[r2SCAN+U] double perovskite Ca₂FeOsO₆ [P2₁/c]: size of the spin moment per iron atom with spin-orbit interaction included = 3.93 μ_B, size of the spin moment per osmium atom with spin-orbit interaction included = 1.22 μ_B, net spin magnetisation including spin-orbit coupling = 2.09 μB per formula unit
[r2SCAN] Ba1 Gd1 K1 O6 W1 [F4̄3m]: size of the spin moment per gadolinium atom with spin-orbit interaction included = 6.81 μ_B, net spin magnetisation including spin-orbit coupling = 6.97 μB per formula unit
[r2SCAN] Co1 Mn2 Pt9 [P4/mmm]: size of the spin moment per manganese atom with spin-orbit interaction included = 4.06 μ_B, size of the spin moment per cobalt atom with spin-orbit interaction included = 2.35 μ_B, size of the spin moment per platinum atom with spin-orbit interaction included = 0.23 μ_B, net spin magnetisation including spin-orbit coupling = 12.29 μB per formula unit
[r2SCAN+rVV10] La6 Sc1 Te8 [R3̄]: size of the spin moment per scandium atom with spin-orbit interaction included = 0.46 μ_B
[r2SCAN] Fe2 Ir1 Zn1 [P4/mmm]: size of the spin moment per iron atom with spin-orbit interaction included = 3.04 μ_B, size of the spin moment per iridium atom with spin-orbit interaction included = 0.54 μ_B, net spin magnetisation including spin-orbit coupling = 6.40 μB per formula unit
[r2SCAN] Ca7 Co4 Sn13 [P4/m]: size of the spin moment per cobalt atom with spin-orbit interaction included = 0.54 μ_B
[r2SCAN] Pu3O4Te [P4/mmm]: size of the spin moment per plutonium atom with spin-orbit interaction included = 3.91 μ_B, net spin magnetisation including spin-orbit coupling = 13.52 μB per formula unit
[r2SCAN] Au3 Cu1 Pd8 [P1]: size of the spin moment per palladium atom with spin-orbit interaction included = 0.13 μ_B, net spin magnetisation including spin-orbit coupling = 1.04 μB per formula unit
[r2SCAN+rVV10] BaSc2Sb2 [I4/mmm]: size of the spin moment per scandium atom with spin-orbit interaction included = 0.50 μ_B, net spin magnetisation including spin-orbit coupling = 1.75 μB per formula unit
[r2SCAN+rVV10] Br1 I2 Ru1 [Ama2]: size of the spin moment per ruthenium atom with spin-orbit interaction included = 0.70 μ_B, net spin magnetisation including spin-orbit coupling = 0.97 μB per formula unit
[r2SCAN+U] Am2TiO3 [Immm]: size of the spin moment per americium atom with spin-orbit interaction included = 5.77 μ_B
[r2SCAN+rVV10] Br2 Cl6 Tl3 U1 [C2/m]: size of the spin moment per uranium atom with spin-orbit interaction included = 1.01 μ_B, net spin magnetisation including spin-orbit coupling = 0.93 μB per formula unit